First-principles data

formula; symmetry; functional; distance to the next valence band [eV]
RbVH2Cl8; P-1; r²SCAN+rVV10; 0.14
LaY5N6; #12; DFT-r2SCAN; 0.00
RbSeS4; P-1; r²SCAN+rVV10; 0.63
PtC4O2N2H10Cl2; #2; r²SCAN+rVV10; 0.18
PbNbF7; P21/m; DFT-r2SCAN; 0.03
Cs2SnP2Se6; P21/c; r²SCAN+rVV10; 0.00
BaTi(PO4)2; #12; DFT-r2SCAN; 0.06
Be(NH3)4Cl2; Pna21; r²SCAN+rVV10; 0.00
C14H26Cl4Hg2N2O4P2S2; #2; r²SCAN+rVV10; 0.89
Tl3SbS4; #2; r²SCAN+rVV10; 0.12
Ca3GeSe4; #25; r²SCAN+rVV10; 1.46
CsMg4Sb3; #123; r²SCAN+rVV10; 0.00
Ti2NiPdGe2; #6; DFT-r2SCAN; 0.01
Ag2SnSe3; #36; r²SCAN+rVV10; 0.01
ordered Mg0.5Cd0.5Se; #26; r²SCAN+rVV10; 0.00
SrHg4F10; #87; DFT-r2SCAN; 0.00
PbTi2O6; #12; DFT-r2SCAN; 0.07
CoSbS; #29; DFT-r2SCAN; 0.19
LiP4N7; #31; DFT-r2SCAN; 0.00
C9H9BrO; #14; r²SCAN+rVV10; 0.00
C14H17N3S; #2; r²SCAN+rVV10; 0.01
ordered AgBiSe0.5S1.5; #44; DFT-r2SCAN; 0.06
K3InP2; #72; r²SCAN+rVV10; 0.00
ordered Sr0.5Ca0.5HCl; #99; DFT-r2SCAN; 0.34